Sn3Ge5Si6 in Cm
functional: PET-MAD-S 1.6 (machine-learned potential)
VRH shear modulus G: 39.10 GPa
Hill Young's modulus EH: 97.94 GPa
νH: 0.252
Vickers hardness (empirical model): 5.904 GPa
polycrystalline longitudinal sound velocity: 5.162 km/s
aggregate shear-wave velocity VS: 2.971 km/s